{"formula": "CaMnPBr", "sg": "Pmm2", "case": "on the lattice of CaMnAsBr", "xc": "DFT (PBEsol)", "mean distance to the nearest neighbour [Å]": 2.685, "mean distance from the P site to its 6 nearest neighbours [Å]": 2.867}